Computed values

The reaction O-H* + MoCl5 → O-MoCl4* + HCl at a full inhibitor layer of bis(dimethylamino)dimethylsilane (bound by SiMe2(NMe2)2 + H* → SiC4H12N* + C2H7N; 1.8 per nm²) on amorphous Al₂O₃ surface with an OH density of 7.2 nm⁻² (1.11 nm² periodic slab, gas held at 10 Pa) was studied in transition-state theory on HSE06-D3(BJ)//r2SCAN+rVV10 (remark: not checked against measurements; from a constrained structure, not a true saddle; its electronic state is in doubt; one patch of a glass that a learned potential made; the slab has a lower form; the top may be a constrained point on the way into the layer; with estimated vibrations), where its Arrhenius Ea of the reaction from the adsorbed state at 400 °C equals 0.22 eV, its log10(k/s⁻¹) from the adsorbed state at 400 °C equals 10.5, its log10(k_rev/s⁻¹) at 400 °C equals 8.1 and its log10 of the probability of reaction per gas-surface collision at 400 °C equals -2.2.
The reaction HfCl4 → HfCl3* + Cl* at a full inhibitor layer of 1,2-ethanedithiol (bound by ethanedithiol → C2H4* + 2 S* + H2; 2.0 per nm²), less one molecule per cell, on bare tungsten(110) (1.48 nm² periodic slab, gas held at 10 Pa) was studied in transition-state theory on rev-vdW-DF2//r2SCAN+rVV10 (remark: not checked against measurements; from a constrained structure, not a true saddle; the inhibitors move aside, over an unknown barrier; with estimated vibrations), where its Arrhenius Ea of the reaction from the adsorbed state at 250 °C equals 0.23 eV, its log10(k/s⁻¹) from the adsorbed state at 250 °C equals 10.9, its log10(k_rev/s⁻¹) at 250 °C equals 12.6 and its log10 of the gross forward rate per site in s⁻¹ at 250 °C, not corrected for the reverse reaction equals 4.1.
Within transition-state theory on optB88-vdW//r2SCAN+rVV10, the reaction [C4H9O3P]H* + HfI4 → [C4H9O3P]HfI3* + HI at a full inhibitor layer of butylphosphonic acid (bound by BuPO3H2 + OH* → PC4H10O3* + H2O; 3.4 per nm²), less one molecule per cell, on amorphous SiO₂ surface with an OH density of 4.1 nm⁻² (1.45 nm² periodic slab, gas held at 10 Pa) (remark: not checked against measurements; from a constrained structure, not a true saddle; one patch of a glass that a learned potential made; the products lie above the transition state; the slab has a lower form; with estimated vibrations) is found to have an Arrhenius Ea of the reaction from the adsorbed state at 250 °C of 0.45 eV, a log10(k/s⁻¹) from the adsorbed state at 250 °C of 8.8 and a log10 of the probability of reaction per gas-surface collision at 250 °C of 0.0.
Within transition-state theory on r2SCAN+rVV10, the reaction CoCp(CO)2 → Co(C5H5)(CO)* + CO (CoCp(CO)2 = dicarbonyl(cyclopentadienyl)cobalt) on a-Si₃N₄ with an areal density of 4.3 per nm² for NH₂ and 4.3 per nm² for NH (1.16 nm² periodic slab, gas held at 10 Pa) (remark: this method missed its lab check on sticking probabilities; a spin crossing wasn't calculated; its edge-sharing tetrahedra may be unusually reactive; its electronic state is in doubt; one patch of a glass that a learned potential made; the slab has a lower form; with estimated vibrations) is found to have an Arrhenius Ea of the reaction from the adsorbed state at 250 °C of 1.40 eV, a log10(ν / s⁻¹) of the reaction out of the adsorbed state at 250 °C of 11.1, a log10(k/s⁻¹) from the adsorbed state at 250 °C of -2.3, a log10(k_rev/s⁻¹) at 250 °C of 9.5 and a log10 of the probability of reaction per gas-surface collision at 250 °C of -13.1.
The reaction CoCp2 → C10H9Co* + H* (by C-H scission; CoCp2 = bis(cyclopentadienyl)cobalt) at a full inhibitor layer of butanethiol (bound by BuSH → C4H9S* + ½ H2; 6.1 per nm²), less one molecule per cell, on bare copper(111) (1.48 nm² periodic slab, gas held at 10 Pa) was studied in transition-state theory on rev-vdW-DF2//r2SCAN+rVV10 (remark: not checked against measurements; with estimated vibrations), where its Arrhenius Ea of the reaction from the adsorbed state at 250 °C equals 2.06 eV, its log10(k/s⁻¹) from the adsorbed state at 250 °C equals -8.6, its log10(k_rev/s⁻¹) at 250 °C equals 8.0 and its log10 of the probability of reaction per gas-surface collision at 250 °C equals -22.4.
The reaction O-H* + Ru(tmm)(CO)3 → O-Ru(CO)3(tmm·H)* (Ru(tmm)(CO)3 = tricarbonyl(trimethylenemethane)ruthenium) at a full inhibitor layer of 3-hexyne (bound by hexyne + H* → C6H11*; 2.5 per nm²) on amorphous HfO₂ surface with an OH density of 6.7 nm⁻² (1.19 nm² periodic slab, gas held at 10 Pa) was studied in transition-state theory on r2SCAN+rVV10 (remark: not checked against measurements; one patch of a glass that a learned potential made; with estimated vibrations), where its Arrhenius Ea of the reaction from the adsorbed state at 250 °C equals 2.61 eV, its log10(ν / s⁻¹) of the reaction out of the adsorbed state at 250 °C equals 11.9, its log10(k/s⁻¹) from the adsorbed state at 250 °C equals -13.2, its log10(k_rev/s⁻¹) at 250 °C equals 0.8 and its log10 of the gross forward rate per site in s⁻¹ at 250 °C, not corrected for the reverse reaction equals -21.7.
Within transition-state theory on optB88-vdW//r2SCAN+rVV10, the reaction Hf(NMe2)4 → C8H23HfN4* + H* (by C-H scission; Hf(NMe2)4 = tetrakis(dimethylamido)hafnium) at a full inhibitor layer of ethanol (bound by EtOH → C2H5O* + ½ H2; 5.7 per nm²) on bare ruthenium(0001) (1.57 nm² periodic slab, gas held at 10 Pa) (remark: not checked against measurements; the inhibitors move aside, over an unknown barrier; with estimated vibrations) is found to have an Arrhenius Ea of the reaction from the adsorbed state at 250 °C of 1.59 eV, a log10(k/s⁻¹) from the adsorbed state at 250 °C of -6.7, a log10(k_rev/s⁻¹) at 250 °C of 8.9 and a log10 of the probability of reaction per gas-surface collision at 250 °C of -19.0.
The reaction Mo(cht)(CO)3 → Mo(cht)(CO)2* + CO* (Mo(cht)(CO)3 = tricarbonyl(cycloheptatriene)molybdenum) at a full inhibitor layer of butylphosphonic acid (bound by BuPO3H2 → PC4H10O3* + ½ H2; 5.6 per nm²) on bare TiN(100) (1.78 nm² cell, gas at 10 Pa) was studied in transition-state theory on optB88-vdW//r2SCAN+rVV10 (remark: not checked against measurements; a surface atom is drawn up, over an unknown barrier; from a constrained structure, not a true saddle; its electronic state is in doubt; with estimated vibrations), where its Arrhenius Ea of the reaction from the adsorbed state at 250 °C equals 9.03 eV, its log10(k/s⁻¹) from the adsorbed state at 250 °C equals -76.2 and its log10 of the probability of reaction per gas-surface collision at 250 °C equals -89.7.